Calculated properties

neutral Ga–O bond hydrolysis in GaCl2(H2O)–OGa(OH)2(H2O) (Ga2O3 cluster model) in water, 3 further explicit waters, in pure water, hydrolysis by ωB97M-V/SMD//B3LYP-D4 (remark: this method missed its lab check; the metal has fewer neighbors than in many solids, so may react far more easily than its film; the metal may hold too few waters; ωB97M-V's barriers on metals are below measured ones; forms with a further bridge, which can be much lower, were left out) => Gibbs energy barrier at 25 °C (largest rise from the reactants or any minimum reached first) 28.0 kJ/mol, log10 of the Eyring rate per bond in s⁻¹ (25 °C, in pure water) 7.9
amorphous form of Ga2O3, Ga atom (bonded to 5 O; 2.62 Å from the defect) at interstitial H (charge +1; as a hydroxyl; nearest metals Ga at 2.5 Å, Ga at 2.5 Å, Ga at 2.6 Å, Ga at 2.8 Å and Ga at 2.8 Å) by HSE06 on r2SCAN geometries (remark: such values missed their lab check; a learned potential made the glass) => quadrupole coupling C_Q of ⁷¹Ga 21.2 MHz
molybdenum monocarbide in P-6m2, #187, Re dissolved, rich limits set by the pure elements or spontaneous vacancies, ignoring other compounds by RPBE on r2SCAN geometries (remark: the same calculation in r2SCAN missed its lab check; this route is in doubt) => equilibrium activation energy of diffusion by Mo vacancies, from its most stable site (Mo-rich) 8.68 eV, equilibrium activation energy of diffusion by Mo vacancies, from its most stable site (C-rich) 8.31 eV
gaseous Mo(CO)2, name: dicarbonylmolybdenum by G0W0@ωB97X-D3(BJ)//ωB97X-D3(BJ) (remark: not checked against measurements; a ground state's spin is unsure) => binding energy of occupied level 1 (counted from the highest, with levels of like energy grouped) 7.1 eV, binding energy of occupied level 2 (counted from the highest, with levels of like energy grouped) 7.5 eV, binding energy of occupied level 3 (counted from the highest, with levels of like energy grouped) 7.8 eV, binding energy of occupied level 4 (counted from the highest, with levels of like energy grouped) 8.0 eV, binding energy of occupied level 5 (counted from the highest, with levels of like energy grouped) 8.3 eV, binding energy of occupied level 6 (counted from the highest, with levels of like energy grouped) 13.5 eV
Si vacancy near the HfO2/Si(001) interface, 3.0 Å into the Si from interface 2, the lower (001) face of Si against HfO2, at a site bonded to 4 Si by DFT-HSE06 (remark: one site in one model; a broken-symmetry spin state; this method missed its lab check) => transition level above valence band of Si (0/-1) 0.74 eV, transition level below conduction band of Si (0/-1) 0.39 eV, transition level above valence band of amorphous HfO2 (0/-1) 3.57 eV, transition level below conduction band of amorphous HfO2 (0/-1) 1.98 eV
4H-SiC in P63mc, interstitial Ru, 4H polytype, charge +1, spin 1/2, about Cs symmetry, nucleus: Si with 4 C at 1.78 to 2.02 Å and 1 Ru at 2.14 Å, 2.14 Å from the atom with the most spin by DD-PBE0 on HSE06 geometries => net spin on the atom (in its Voronoi cell) 0.036 electrons
the reactant complex of the gas-phase ligand exchange Al(CH3)2Cl + Al(N(CH3)2)3 → Al(N(CH3)2)(CH3)Cl + Al(N(CH3)2)2(CH3), singlet by r2SCAN-D4//ωB97X-D3(BJ) (remark: not checked against measurements) => enthalpy at 298 K relative to the separated reactants -176.3 kJ/mol
Cl-covered Si(110), neutral N atom on Si's site, 1.25 nm² cell by RPBE//r2SCAN+rVV10 (remark: r2SCAN+rVV10 missed its lab check; includes a rearrangement of the surface; includes the strain of a crowded layer) => segregation energy from the sixth atomic layer to the second atomic layer (negative if favourable) -0.61 eV, segregation energy from the sixth atomic layer to the third atomic layer (negative if favourable) -0.10 eV, segregation energy from the sixth atomic layer to the fourth atomic layer (negative if favourable) -0.05 eV
otherwise passivated Si(001)-(2×1):Cl surface, reaction Si2Cl6(g) → Si2Cl5* + Cl* (dissociative adsorption) at the two atoms of one dimer (bare Si and bare Si), 2.36 nm² cell by r2SCAN+rVV10 => Si-Si distance at the transition state (a bond that the reaction forms) 3.19 Å, Cl-Si distance at the transition state (a bond that the reaction forms) 2.22 Å, Si-Cl distance at the transition state (a bond that the reaction breaks) 2.33 Å
reaction Ti(N(CH3)2)3(Cp)* + H* → Ti(N(CH3)2)3* + CpH* on Si-terminated C54-TiSi2(111) precovered with 13.2 H per nm², 1.82 nm² cell by harmonic transition-state theory on RPBE//rev-vdW-DF2 (remark: the surface itself rearranges; the layer rearranges into a lower form than its reference; the layer has a lower arrangement that the search missed; the search may have missed a lower arrangement of the layer; may include a further rebuilding of the surface; the barrier may be too low, as DFT didn't follow the whole path; only an estimate, as no saddle converged; may be too fast, as any rise to the separated fragments isn't counted) => log10 of the forward rate constant in s⁻¹ (200 °C, per site at unit coverages) -4.6, log10 of the forward rate constant in s⁻¹ (300 °C, per site at unit coverages) -1.6, log10 of the forward rate constant in s⁻¹ (400 °C, per site at unit coverages) 0.5
ordered Hf0.5Zr0.5O2 in Pc, #7, La_Hf-Al_Hf, polar orthorhombic phase, Hf and Zr in alternate (001) planes, charge -2 by DFT-r2SCAN => Bader charge of O (one atom 3.4 Å from the defect's centre) -1.31 e, Bader charge of O (one atom 3.5 Å from the defect's centre, the lower in value of 2 sorts there) -1.45 e, Bader charge of O (one atom 3.5 Å from the defect's centre, the higher in value of 2 sorts there) -1.30 e, Bader charge of O (one atom 3.8 Å from the defect's centre) -1.33 e, Bader charge of O (mean over 2 atoms 4.0 Å from the defect's centre) -1.34 e, Bader charge of O (one atom 4.1 Å from the defect's centre) -1.32 e
amorphous gallium-zinc oxide (1:1 Ga:Zn), O atom (bonded to 2 Ga and 1 Zn at 1.82 to 2.05 Å), defect-free, quenched sample 3 by DFT-r2SCAN (remark: such values missed their lab check; a learned potential made the glass) => quadrupole coupling C_Q of ¹⁷O 3.64 MHz, field-gradient asymmetry η 0.70
bare NiAl(110), C atom (in a molecule with no bond to the surface; bonded to 3 H and N; C-N 1.44 Å; one of 8 alike) of intact adsorbed Ta(NMe2)5, coverage 1.08 per nm² by RPBE ΔSCF on r2SCAN+rVV10 geometries (remark: its lab check passed, but had no case like this) => core-level C 1s binding energy (from the Fermi level, calibrated to one measured line) 284.80 eV
gaseous WOS2, name: oxodisulfidotungsten by G0W0@ωB97X-D3(BJ)//ωB97X-D3(BJ) (remark: not checked against measurements) => binding energy of occupied level 1 (counted from the highest, with levels of like energy grouped) 9.4 eV, binding energy of occupied level 2 (counted from the highest, with levels of like energy grouped) 10.2 eV, binding energy of occupied level 3 (counted from the highest, with levels of like energy grouped) 10.3 eV, binding energy of occupied level 4 (counted from the highest, with levels of like energy grouped) 11.3 eV, binding energy of occupied level 5 (counted from the highest, with levels of like energy grouped) 11.9 eV, binding energy of occupied level 6 (counted from the highest, with levels of like energy grouped) 12.2 eV
barium-doped Hf0.5Zr0.5O2 in the polar Pca2_1 phase, Ba on 3.12% of cation sites with compensating V_O on 1.56% of O sites, clamped to the polar phase's (001) plane at -3% biaxial strain, in its own lowest orientation, one quasi-random Zr16Hf15BaO63 cell by DFT-r2SCAN (remark: not checked against measurements) => shortest edge of the pseudocubic cell 4.903 Å, middle edge of the pseudocubic cell 5.130 Å, longest edge of the pseudocubic cell 5.342 Å
a Si dangling bond (backed by three Si) near the interface of HfSiO4 on Si(001), 0.5 Å into the Si from interface 2, the lower (001) face of Si against HfSiO4, total charge 0, reaction: Si• + H2O → Si-OH + H by RPBE (remark: one path at one site in one model; the released atom ends up bonded, not free; an end point may not be fully relaxed; the path dips below its start; the path dips below its end; not checked against measurements) => reaction energy (final less initial state) -0.14 eV